Calculated properties

Q: What does LDA give for Ag3Zn3Ga2 (space group C2/m) (remark: doubtful: it includes the strain energy of another functional's geometry)?
A: The enthalpy of formation is 0.00 eV per atom.

Task: estimate the SevenNet-l3i5 (machine-learned potential) result for Ti6In2O (space group Fm-3m, #225).
Answer: enthalpy of formation -0.79 eV per atom

Q: What does PBEsol give for V4Ru4Ni5 (space group I4/m, #87)?
A: The enthalpy of formation is -0.15 eV per atom.

Q: What does vdW-DF2 give for ScHfP2 (space group R-3m, #166) (remark: doubtful: it includes the strain energy of another functional's geometry)?
A: The enthalpy of formation is -1.35 eV per atom.

Q: What does PBEsol give for BaZnInGa2 (space group Imm2, #44)?
A: The enthalpy of formation is -0.41 eV per atom.

Q: What does PBEsol give for LaY3Ag4O4 (space group I4mm, #107)?
A: The enthalpy of formation is -2.07 eV per atom.

Q: What does LDA give for MgZrO3 (magnesium zirconate) (space group I4/mcm, #140) (remark: doubtful: it includes the strain energy of another functional's geometry)?
A: The enthalpy of formation is -3.18 eV per atom.

Experimentally, HfN (NaCl type, Fm-3m) has a formation enthalpy of -369.4 kJ/mol, or -1.914 eV/atom.
Task: estimate the PBEsol result for HfN (space group P63/mmc).
Answer: enthalpy of formation -1.85 eV per atom